[DFT (r2SCAN)] cubic BP (space group F4̄3m, #216), under (111)[112̄] shear, all other stress components relaxed: shortest B-P distance (among the unstrained crystal's neighbours, at the highest stress) = 1.92 Å, longest B-P distance (among the unstrained crystal's neighbours, at the highest stress) = 2.11 Å